Simulation summary

beta-trigermanium tetranitride (space group P63/m), zinc substitutional on germanium, 1 in 18 / DFT-LDA (remark: doubtful: the moment doesn't fit the electron count, so bands are partly filled on this k-mesh) / net spin moment of the cell: 1.131 μB / largest spin moment on one atom: 0.219 μB